According to LAK on r2SCAN geometries, an O atom (bonded to 1 In, 1 Ga and 2 Zn; 2.52 Å from the defect) at an O vacancy (charge 0; the missing O was bonded to 3 In and 1 Zn; nearest metals In at 1.3 Å, In at 2.1 Å, Zn at 2.2 Å, In at 2.9 Å and Ga at 3.0 Å) in amorphous InGaZnO4 (remark: such values missed their lab check; a learned potential made the glass) has a quadrupole coupling C_Q of ¹⁷O of -2.08 MHz.